Computed values

## trigonal Cl6InNa3(0001), t_film = 6.2 Å
mTASK results
valence band maximum below the vacuum level: 7.33 eV

## CoGaRuZr in F-43m, no. 216, neutral zirconium on the gallium site, supercell of 32 atoms
r²SCAN results
electronic density of states near the Fermi level (within about 0.4 eV): 0.376 states/eV per atom

## Ga4InP4Sb in Cm, no. 8
HSE06 results
calculated band gap Eg: 1.42 eV

## VNi2Ga in Fm-3m, W substituting for V, 1 in 8
r²SCAN results
lattice constant a: 5.757 Å
avg. dopant–NN distance (8 neighbors): 2.518 Å
relative change in volume per atom: 0.847 %

## perovskite AlCTi3, aluminum-site lead, 1 out of 8
r2SCAN+rVV10+SOC results
substitutional energy: 0.57 eV

## lithium niobate-type magnesium titanium trioxide
GGA-PBEsol results
E_f: -3.02 eV/atom
experimental value: MgTiO3 (R-3): formation enthalpy = -1573.6 kJ/mol

## P2Pb3Se6 in P-3, no. 147
GGA-PBEsol results
E_f: -0.27 eV/atom

## BiSn3Te4(10-10) in R-3m, no. 166, t_film = 6.6 Å
r²SCAN results
electronic density of states near the Fermi level (within about 0.2 eV): 0.255 states/eV per atom

## Pb6S2SeTe3 in C2, no. 5, neutral oxygen interstitial defect, 36-atom cell, μi = μi(pure element)
GGA-PBEsol results
ΔEf: 0.28 eV

## O16Pt4S3Se in Imm2, no. 44
HSE06 results
mean S–neighbor distance (2 nearest neighbors): 1.497 Å

## FrK2NbO4 in I-42m, no. 121, neutral francium monovacancy, supercell of 32 atoms
r2SCAN+rVV10 results
calculated largest energy gap near the Fermi level: 4.314 eV
calculated highest occupied to lowest unoccupied eigenvalue gap: 0.000 eV

## Ta3Nb2VC6 in C2/m, (010) surface, 9.3 Å film
r²SCAN results
surface energy γ: 3.32 J m-2

## Sr2GeO4 (strontium orthogermanate) in I4/mmm, no. 139
GGA-PBEsol results
remark: doubtful: it relaxed to a cell whose proportions differ from the given one's by over 8%
average volume per atom: 12.9 Å³/atom

## InSbSe3, nanosheet
HSE06 results
remark: doubtful
valence band maximum below the vacuum level: 5.70 eV

## Ga3RuY in Pm-3m, no. 221, gallium-site indium (10-fold site), 1 out of 18
HSE06 results
electronic density of states near the Fermi level (within about 0.4 eV): 0.327 states/eV per atom

## Ag7Al3 in P-1, no. 2, aluminum-site tin (next to 12 Ag), 1 out of 9
r²SCAN results
remark: doubtful
electronic density of states near the Fermi level (within about 0.4 eV): 0.253 states/eV per atom

## CoFeNi3(11-20) in R3m, no. 160, t_film = 7.4 Å
GGA-PBEsol results
electronic density of states near the Fermi level (within about 0.2 eV): 1.188 states/eV per atom
spin polarization near EF: -71.14 %
largest local magnetic moment (spin contribution): 2.932 Bohr magnetons

## Cu3Sn, (111)-cut slab, approximately 9 Å thick
LDA results
electronic density of states near the Fermi level (within about 0.2 eV): 0.421 states/eV per atom

## Br2NbSe2 in C2/m, no. 12, nanosheet, layer count 2
r2SCAN+D3(BJ) results
hole effective mass (harmonic mean over directions): 3.274 m_0

## SnSi4C in Imm2, (100) surface, 5.4 Å film
LDA results
electronic density of states near the Fermi level (within about 0.2 eV): 0.380 states/eV per atom

## α′-Ag3In, silver-site aluminum, 1 out of 24
HSE06 results
remark: doubtful
substitutional energy: 0.08 eV

## Ag2Al(100) in C2/m, no. 12, t_film = 9.9 Å
r²SCAN results
surface energy γ: 1.11 J m-2

## Si2Ta3V3 in R32, no. 155
HSE12s results
calculated band gap Eg: 0.00 eV

## In2O5Sr2(100) in C2/m, no. 12, t_film = 4.8 Å
GW (G0W0 from PBE) results
calculated minimum vertical band gap: 3.374 eV

## MoO8TiV2 in Immm, no. 71, oxygen-site phosphorus (next to 1 Mo, 1 Ti and 1 V), 1 out of 24
r²SCAN results
substitutional energy: 6.32 eV

## AlCo2Fe2GaMn2 in P-4m2, no. 115
GGA-PBEsol results
electronic density of states near the Fermi level (within about 0.4 eV): 0.859 states/eV per atom
spin polarization near EF: 74.85 %
largest local magnetic moment (spin contribution): 2.406 Bohr magnetons

## PbRb2S4Th in P2/m, no. 10
r²SCAN results
lattice constant a: 7.444 Å
b-axis length: 4.274 Å
length of lattice vector c: 8.004 Å
conventional unit-cell parameter β: 107.6 degrees

## As2GaY6 in P-62m, no. 189
PET-MAD-S 1.6 (machine-learned potential) results
remark: without LO-TO splitting
top zone-centre optical mode: 198 cm^-1

## Ga2In2La3(001) in C2/m, no. 12, t_film = 7.8 Å
r²SCAN results
E_vac − EF: 3.18 eV

## Cd4HgS2Te3 in Cm, no. 8
r²SCAN results
D_calc: 5.857 g/cm³
mean distance to the closest neighbouring atom: 2.638 Å
lattice constant a: 23.16 Å
b-axis length: 4.461 Å
length of lattice vector c: 6.253 Å
conventional unit-cell parameter β: 105.6 degrees

## Re2Si16Ta9 in P1, no. 1, two solute atoms near each other
r²SCAN results
closest separation of the Re atom pair: 2.436 Å

## NbTaVW(110) in F-43m, no. 216, t_film = 6.7 Å
HSE06 results
remark: doubtful: it includes the strain energy of another functional's geometry
surface energy γ: 2.83 J m-2